{"formula": "Fe6CoPt", "sg": "P4/mmm", "xc": "PBEsol", "stiffness matrix element C13 [GPa]": 187.8, "stiffness matrix element C33 [GPa]": 284.7, "stiffness matrix element C44 [GPa]": 133.0, "highest spin magnetic moment among all atomic sites [Bohr magnetons]": 2.692, "ν (Hill average)": 0.317, "speed of sound (longitudinal, polycrystalline) [km s⁻¹]": 5.691}
{"formula": "BaPd2As2", "sg": "#123", "xc": "SCAN", "density of electronic states g(E) within roughly 0.2 eV on either side of the Fermi level [states/eV per atom]": 0.372}
{"formula": "hexagonal La2O3", "case": "-1% biaxial strain in the (0001) plane", "xc": "PBEsol", "out-of-plane strain ε_⊥ for the (0001) orientation [%]": 1.288}
{"formula": "Ga4PAs2Sb", "sg": "Amm2", "case": "-2% uniaxial strain along [010]", "xc": "PBE", "distance from antimony to the furthest atom in its first coordination sphere [angstrom]": 2.606, "mean strain normal to the load axis [%]": 0.445}
{"formula": "WAl4", "sg": "#8", "case": "+1% biaxial strain in the (010) plane", "xc": "PBEsol", "remark": "doubtful", "density of electronic states g(E) within roughly 0.4 eV on either side of the Fermi level [states/eV per atom]": 0.284}
{"formula": "WNbO4", "sg": "#65", "xc": "LAK", "remark": "doubtful: it includes the strain energy of another functional's geometry", "formation energy from the elements [eV atom⁻¹]": -2.41}
{"formula": "NaLaRu2O6", "sg": "#121", "case": "-1.6% biaxial strain in the (001) plane", "xc": "PBE", "out-of-plane strain ε_⊥ for the (001) orientation [%]": 1.231}
{"formula": "ordered Hg0.5Mg0.5Se", "sg": "#156", "xc": "PBE", "remark": "without LO-TO splitting", "top zone-centre optical mode [cm⁻¹]": 255}
{"formula": "CaSnS2", "sg": "R-3m", "xc": "SevenNet-0 (machine-learned potential)", "average volume per atom [A^3/atom]": 24.8}
{"formula": "TiAs", "sg": "#225", "xc": "r2SCAN", "density of electronic states g(E) within roughly 0.2 eV on either side of the Fermi level [states/eV per atom]": 0.770, "Fermi-surface average of v_F [10⁵ m/s]": 4.484, "Hill-averaged shear modulus G_H [GPa]": 71.21, "VRH Young's modulus [GPa]": 179.4, "stiffness matrix element C11 [GPa]": 288.5, "stiffness matrix element C12 [GPa]": 42.08}
{"formula": "Al2SeS", "sg": "R3m", "xc": "SevenNet-l3i5+D3(BJ) (machine-learned potential)", "formation energy from the elements [eV atom⁻¹]": -0.78}
{"formula": "ordered Zn0.5Hg0.5Se0.5Te0.5", "sg": "#25", "xc": "PBEsol+D3", "average volume per atom [A^3/atom]": 28.3}
{"formula": "ZrBr4", "sg": "#13", "case": "+1.5% biaxial strain in the (001) plane", "xc": "rev-vdW-DF2", "strain energy per atom [meV atom⁻¹]": 0.733, "mean in-plane normal stress in the tension-positive convention [GPa]": 0.284}
{"formula": "ordered AlAs0.8Sb0.2", "sg": "#119", "case": "+0.5% biaxial strain in the (001) plane", "xc": "PET-MAD-S 1.6 (machine-learned potential)", "strain energy per atom [meV atom⁻¹]": 0.362, "mean in-plane normal stress in the tension-positive convention [GPa]": 0.478}
{"formula": "ordered LaGa0.5In0.5O3", "sg": "#123", "xc": "r2SCANh", "theoretical minimum direct energy gap [eV]": 4.157}
{"formula": "VS2", "case": "sheet, +2.4% biaxial strain in its plane", "xc": "LDA", "density of electronic states g(E) within roughly 0.2 eV on either side of the Fermi level [states/eV per atom]": 0.766, "spin polarization near E_F [%]": 0.77, "highest spin magnetic moment among all atomic sites [Bohr magnetons]": 0.131, "avg. in-plane σ_2D (tension > 0) [N/m]": 2.593}